1. SnSi4C5 (P3m1), neutral C vacancy (site 2 of 5), 30-atom cell, from the pure elements: MACE-MPA-0+D3(BJ) (machine-learned potential) defect formation energy -0.78 eV
2. Ca2CuO3 (010) (Immm, #71), 5.7 Å thick film: r2SCAN (remark: doubtful: it includes the strain energy of another functional's geometry) surface energy 1.40 J/m2
3. Au (Fm-3m), (001) surface, 16.3 Å film: EAM (force field) surface energy 0.92 J/m2; vs observed: Au (Fm-3m): mean surface energy = 1.35 J/m² (solid-vapor)
4. LiSr2Ge3 (Pnnm), (010) surface, 17.6 Å film: r2SCAN (remark: doubtful: it includes the strain energy of another functional's geometry) surface energy 0.40 J/m2
5. ScGeBiTe4 (R3m): HSEsol computed bandgap energy 1.07 eV
6. NbO (Pm-3m, #221), neutral hydrogen interstitial (H_i), supercell of 24 atoms, under oxygen-rich conditions: r2SCAN+rVV10 (remark: doubtful: it includes the strain energy of another functional's geometry) defect formation energy -0.23 eV
7. ordered Ga0.5Al0.5P (R3m, #160), neutral lithium interstitial (Li_i), 32-atom supercell: r2SCAN largest displacement of a host atom 0.064 Å
8. θ-TaN (P-6m2), (11-20) surface, 7.3 Å film: r2SCAN work function Φ 4.56 eV; vs observed: TaN (phase not stated): work function = 4.3 eV (film, approximate, gate metal)
9. Li2TaNbO6 (Amm2), (010) surface, 10.0 Å film: LDA CBM depth below vacuum 4.96 eV
10. cubic InP (F-43m, #216), neutral phosphorus on the indium site (P_In), supercell of 32 atoms, under indium-rich conditions: PBE defect formation energy 2.68 eV
11. rock-salt NaBr (Fm-3m), (001) surface, 12.1 Å film: r2SCAN VBM depth below vacuum 6.75 eV
12. ordered RuGe0.5Si0.5 (100) (P2_1, #4), 14.4 Å thick film: PBE work function Φ 4.56 eV
13. L10 CuNi (110) (P4/mmm, #123), 14.0 Å thick film: PBEsol nearest-neighbor distance averaged over all atoms 2.450 Å, extent of the slab's atomic coordinates along the surface normal 12.26 Å, smallest interatomic separation 2.407 Å
14. Cd5MgSeTe5 (Cm, #8): PBE formation energy per atom -0.55 eV atom⁻¹
15. Ge2Si2TiW (100) (C2, #5), 4.2 Å thick film: MACE-MPA-0 (machine-learned potential) surface energy 1.41 J/m2
16. Ta3Ti (110) (Fm-3m, #225), 4.7 Å thick film: PBE work function Φ 4.39 eV